Calculated properties

Q: What does r2SCAN+rVV10//rev-vdW-DF2 give for atomic N adsorbed on Ru(10-15) precovered with 8.9 NH per nm² (1.35 nm² cell) (remark: the same calculation in rev-vdW-DF2 missed its lab check on clean surfaces; the layer rearranges into a higher form than its reference, and a lower one may exist)?
A: The formation energy ΔE_f with respect to gaseous NH₃ and H₂ is 0.75 eV and the change in E_ads with respect to the pristine surface (positive = less strongly bound) is 1.04 eV.

Task: estimate the optB88-vdW//rev-vdW-DF2 result for CH₂CHCH₂-precovered Rh(211) (2.8 CH₂CHCH₂ per nm²) with adsorbed CH₂OH (lateral cell area: 1.07 nm²) (remark: the same calculation in rev-vdW-DF2 missed its lab check on clean surfaces).
Answer: formation energy taking CH₄(g), H₂O(g) and H₂(g) as reference states 0.90 eV and change in E_ads with respect to the pristine surface (positive = less strongly bound) 0.36 eV

Task: estimate the r2SCAN+rVV10//rev-vdW-DF2 result for adsorbed CHCHC on Ir(100) (remark: the same calculation in rev-vdW-DF2 missed its lab check).
Answer: formation energy ΔE_f with respect to gaseous CH₄ and H₂ 2.81 eV

Task: estimate the rev-vdW-DF2 result for atomic Si adsorbed on Si-terminated tetragonal WSi2(112) precovered with 14.5 O per nm² (lateral cell area: 1.24 nm²) (remark: this method missed its lab check on clean surfaces; the surface itself rearranges; the layer rearranges into a lower form than its reference; may include a further rebuilding of the surface).
Answer: formation energy ΔE_f with respect to gaseous SiH₄ and H₂ -0.62 eV and change in E_ads with respect to the pristine surface (positive = less strongly bound) -0.46 eV